An O atom (bonded to 1 In, 1 Ga and 2 Zn; 3.35 Å from the defect) at interstitial H (charge -1; as a hydroxyl; nearest metals Ga at 2.2 Å, In at 2.6 Å, In at 2.6 Å, Zn at 2.9 Å and In at 3.4 Å) in InGaZnO₄ (amorphous, quench rate = 270 K/ps) was studied in HSE06 on r²SCAN geometries (remark: such values missed their lab check; a learned potential made the glass; it may ionize in a larger cell; metals trap two of the electrons, and in HSE06 such forms are almost never as stable as charge +1), where its C_Q(¹⁷O) equals -2.55 MHz.